First-principles data

With GGA-PBEsol, we obtain for NpRu2Si2 (I4/mmm) a bulk modulus K of 174 GPa.